[rev-vdW-DF2] Hhfac adsorbed on Ru(0001), Hhfac: hexafluoroacetylacetone (enol): shortest O–Ru bond length between adsorbate and surface = 2.05 Å, shortest C–Ru bond length between adsorbate and surface = 2.13 Å, length of the longest O-C bond within the adsorbed species = 1.43 Å, longest C-C bond length in the adsorbate = 1.53 Å, length of the longest C-F bond within the adsorbed species = 1.38 Å